Calculated properties

- Cs4Mg2Cd2Sb3As in Fmm2, at 0.5 GPa: PBEsol cell volume per atom 33.3 Å^3/atom
- PbAgAsS₄ in #82: r2SCANh theoretical lowest direct band-gap energy E_dir 2.494 eV
- Ba₂AlGaSn₂H₂ in #156, ε_[0001] = +2.25%, uniaxial: GLLB-SC theoretical lowest direct band-gap energy E_dir 0.722 eV
- Co₃Pt₂PdNi₂ in #47, ε_[001] = -1.2%, uniaxial: r2SCAN cell volume per atom 12.6 Å^3/atom
- PdTiNi₂Ge₂ in #187, cell parameters taken from PdCoNi₂Ge₂: r2SCAN nearest-neighbor distance averaged over all atoms 2.402 Å, average Ti-site bond length (11 nearest neighbors) 2.568 Å
- L12 USn₃: MACE-MPA-0 (machine-learned potential) (remark: not the ground state) polycrystalline longitudinal sound velocity 3.465 km s⁻¹, isotropic aggregate VS 1.623 km s⁻¹, Debye characteristic temperature from elastic data 185.6 K; vs observed: Debye temperature = 250 K (powder, Mössbauer lattice temperature at the Sn site, using bare 119Sn mass, 119Sn Mössbauer spectroscopy)
- AgC₆F₅ in #63, shear strain of +1.12% between the [001] and [100] directions: GLLB-SC theoretical band-gap energy 4.69 eV
- Fe₅Co₂Ni in #35, ε_[100] = -1%, uniaxial: SOGGA theoretical band-gap energy 0.00 eV
- 4H-ZnS in #186, shear strain of +3.6% between the [0001] and [11̄00] directions: PBE0 theoretical band-gap energy 3.88 eV; vs observed: unstrained ZnS (4H, P63mc): band gap = 3.85 eV
- HfZrCo₂Pd₂Zn₂ in #115: HSE06 electronic DOS in a window of about ±0.2 eV centered on the Fermi energy 0.426 states/eV per atom
- Zr₂Co₂Cu in #15: HSE06 electronic DOS in a window of about ±0.2 eV centered on the Fermi energy 0.401 states/eV per atom
- HfMnRhRu in #111: PET-OMat-S (machine-learned potential) E_f -0.47 eV per atom
- TiAg4Cu5 in P3m1, on the lattice of CoAg4Cu5: r2SCAN theoretical band-gap energy 0.00 eV
- MgRh₄In₃ in #65, cell parameters taken from MgRh₄Al₃: r2SCAN electronic DOS in a window of about ±0.2 eV centered on the Fermi energy 0.151 states/eV per atom
- ScSbS in #129: WC (remark: doubtful: the k-mesh, or the interpolation on it, may be too coarse) electronic DOS in a window of about ±0.2 eV centered on the Fermi energy 0.076 states/eV per atom
- BaAu2AlGa in Pmm2, +3.6% shear strain between [010] and [001]: vdW-DF2 electronic DOS in a window of about ±0.2 eV centered on the Fermi energy 0.594 states/eV per atom